Q: What does GGA-PBEsol give for ZrO₂ in the polar orthorhombic Pca2_1 phase ((001) film at -1% biaxial strain, uniform polarization reversal with the polar and spacer layers swapping roles) (remark: not checked against measurements)?
A: The polarization reversal barrier is 43.4 meV per formula unit and the spontaneous polarisation along c, taken as half the switched charge is 57.8 μC/cm2.

Q: What does r2SCAN+rVV10 give for polar orthorhombic (Pca21) HfO2 with La on 6.25% of the cation sites and compensating vacancies on 1.56% of the O sites, with the dopants filling adjacent cation planes in turn, normal to the polar phase's c axis (stress-free, Hf30La2O63 cell, lowest unconstrained path found for polarization reversal in 32 formula units) (remark: not checked against measurements)?
A: The polarization reversal barrier is 50.5 meV per formula unit.